Computed values

Task: estimate the r²SCAN+D4 result for Al₃P₂N [P4̄m2, #115].
Answer: electron effective mass 0.35 m_e